Calculated properties

tetragonal ZrTa₃C₄ (I4/mmm) by MS-PBEl → electronic DOS in a window of about ±0.4 eV centered on the Fermi energy 0.293 states/eV per atom
Hf3S2SeTe3 (Cm) by HSE06+D3(BJ) → electronic DOS in a window of about ±0.4 eV centered on the Fermi energy 0.079 states/eV per atom
tetragonal Zr₄MoIn₃ (P4/mmm), neutral Mo self-interstitial (Moᵢ), supercell of 32 atoms by GGA-PBEsol → electronic DOS in a window of about ±0.4 eV centered on the Fermi energy 0.609 states/eV per atom
tetragonal Y₂AgGe₂ (P4/mbm), neutral N interstitial (Nᵢ), supercell of 30 atoms by DFT-LDA → electronic DOS in a window of about ±0.4 eV centered on the Fermi energy 0.401 states/eV per atom
VNiGe (Pnma) by LDA (VWN) → electronic DOS in a window of about ±0.4 eV centered on the Fermi energy 0.823 states/eV per atom
tetragonal Mg₂AgGeTe₄ (I4̄2m), neutral Ag vacancy (V_Ag), supercell of 32 atoms by OFR2 → electronic DOS in a window of about ±0.4 eV centered on the Fermi energy 0.269 states/eV per atom
tetragonal GdCo₉Si₂ (I4₁/amd) by rMS-RPBEl → electronic DOS in a window of about ±0.4 eV centered on the Fermi energy 0.987 states/eV per atom, spin polarisation of the electronic states near the Fermi level -48.81 %, max. atomic spin moment ms 6.743 μ_B
Mo3VS4Te4 (Imm2), neutral Te vacancy (next to 1 Mo and 2 V), 24-atom cell by HSE06 hybrid DFT (remark: doubtful: the cells may be in different spin or electronic states, so their differences needn't come from the stated change) → electronic DOS in a window of about ±0.4 eV centered on the Fermi energy 0.173 states/eV per atom